Sn2GeSi (P-4m2); MACE-MPA-0 (machine-learned potential); GH 23.58 GPa; modulus of elasticity (Hill average) 62.81 GPa; elastic modulus C11 97.89 GPa; elastic modulus C12 38.21 GPa; elastic modulus C13 51.07 GPa; elastic modulus C33 83.29 GPa
ScP2S4Cl (P4/mmm); DFT-r2SCAN; enthalpy of formation -0.52 eV/atom